First-principles data

freestanding Hf₀.₅Zr₀.₅O₂ membrane with (010) faces and 4 cation layers, derived from the polar oIII polymorph (Pca2_1), polar along c, Hf and Zr ordered in alternate layers, after adsorption of 2 H₂O on each face of the 27 Å² cell
functional: HSE06 on r²SCAN+rVV10 geometries
remark: not checked against measurements; the bare film is only metastable; sensitive to the arrangement of H
shift in bulk-based ionization potential from the bare-slab value (averaged over both surfaces): -0.46 eV

slab model of the tetragonal HfO₂ (001) surface (P42/nmc, free-standing, 2 cation layers), planes indexed using lattice constants 3.6, 3.6, 5.2 Å, after adsorption of 2 H₂O on each face of the 25 Å² cell
functional: HSE06 on r²SCAN+rVV10 geometries
remark: not checked against measurements; it may have no barrier to the lower form; the bare film was held to its symmetry; sensitive to the arrangement of H; only metastable
shift in bulk-based ionization potential from the bare-slab value (averaged over both surfaces): -2.03 eV